Calculated properties

According to r²SCAN, VPd3 (space group Pm-3m) has a lattice constant a of 3.877 angstrom, a density of 10.55 g/cm3, an average nearest-neighbor distance ⟨d$_{NN}$⟩ of 2.741 angstrom, a minimum distance from V to its nearest neighbors of 2.741 angstrom and a maximum first-shell bond length around vanadium of 2.741 angstrom. At the HSE level, MoInO4 (space group P-3m1) shows a lattice constant a of 5.863 angstrom, a length of lattice vector c of 7.539 angstrom, a density of 4.065 g/cm3 and an average nearest-neighbor distance ⟨d$_{NN}$⟩ of 1.883 angstrom. At the GGA-PBEsol level, rhombohedral KBrF$_6$ (space group R-3m) shows a lattice constant a of 7.635 angstrom, a length of lattice vector c of 7.326 angstrom, a density of 3.138 g/cm3 and an average nearest-neighbor distance ⟨d$_{NN}$⟩ of 2.011 angstrom. According to GGA-PBEsol, trigonal Ho$_2$CN$_2$O$_2$ (space group P-3m1) has a lattice constant a of 3.682 angstrom, a length of lattice vector c of 8.093 angstrom, a density of 7.022 g/cm3 and an average nearest-neighbor distance ⟨d$_{NN}$⟩ of 1.794 angstrom. According to r²SCAN, orthorhombic Al$_8$N$_2$P$_4$SbAs (space group Fmm2) (+3% strain applied along the [001] axis) has a lattice constant a of 7.464 angstrom, a b-axis length of 7.487 angstrom, a length of lattice vector c of 21.39 angstrom, a density of 3.137 g/cm3, an average nearest-neighbor distance ⟨d$_{NN}$⟩ of 2.255 angstrom and a minimum distance from As to its nearest neighbors of 2.416 angstrom. According to r²SCAN, Nb3Al2 (space group P4/mbm) (at 10 GPa) has a lattice constant a of 6.875 angstrom, a length of lattice vector c of 3.421 angstrom, a density of 6.834 g/cm3, an average nearest-neighbor distance ⟨d$_{NN}$⟩ of 2.554 angstrom, a minimum distance from Al to its nearest neighbors of 2.440 angstrom and a maximum first-shell bond length around aluminum of 2.715 angstrom. At the r²SCAN level, ZrSiC2 (space group P3m1) (+0.75% biaxial strain in the (0001) plane) shows a lattice constant a of 3.380 angstrom, a length of lattice vector c of 27.29 angstrom, a density of 4.406 g/cm3, an average nearest-neighbor distance ⟨d$_{NN}$⟩ of 1.968 angstrom, a minimum distance from Si to its nearest neighbors of 1.841 angstrom and a maximum first-shell bond length around silicon of 2.031 angstrom. At the r²SCAN level, monoclinic In$_5$AlP$_4$Sb$_2$ (space group Cm) (-0.5% strain applied along the [010] axis) shows a lattice constant a of 22.26 angstrom, a b-axis length of 4.264 angstrom, a length of lattice vector c of 7.417 angstrom, a density of 4.839 g/cm3, an average nearest-neighbor distance ⟨d$_{NN}$⟩ of 2.544 angstrom and a minimum distance from Sb to its nearest neighbors of 2.633 angstrom. According to r²SCAN, tetragonal TaVSi$_2$As$_2$ (space group P4mm) (+1.2% equibiaxial strain in (110)) has a lattice constant a of 3.460 angstrom, a length of lattice vector c of 7.761 angstrom, a density of 7.829 g/cm3, an average nearest-neighbor distance ⟨d$_{NN}$⟩ of 2.558 angstrom, a minimum distance from V to its nearest neighbors of 2.561 angstrom and a maximum first-shell bond length around vanadium of 2.743 angstrom. At the r²SCAN level, orthorhombic HMnOCl (space group Cmc2$_1$) shows a lattice constant a of 3.489 angstrom, a b-axis length of 6.028 angstrom, a length of lattice vector c of 10.27 angstrom, a density of 3.304 g/cm3 and an average nearest-neighbor distance ⟨d$_{NN}$⟩ of 1.677 angstrom. At the HSE level, tetragonal CdSiN$_2$ (space group I-42d) (-2.4% equibiaxial strain in (001)) shows a lattice constant a of 4.680 angstrom, a length of lattice vector c of 8.441 angstrom, a density of 6.055 g/cm3, an average nearest-neighbor distance ⟨d$_{NN}$⟩ of 1.867 angstrom, a minimum distance from Cd to its nearest neighbors of 2.246 angstrom and a maximum first-shell bond length around cadmium of 2.246 angstrom. According to r²SCAN, TaMoCN (space group P3m1) (+1% biaxial strain in the (0001) plane) has a lattice constant a of 2.965 angstrom, a length of lattice vector c of 22.89 angstrom, a density of 11.55 g/cm3, an average nearest-neighbor distance ⟨d$_{NN}$⟩ of 2.209 angstrom, a minimum distance from N to its nearest neighbors of 2.181 angstrom and a maximum first-shell bond length around nitrogen of 2.265 angstrom.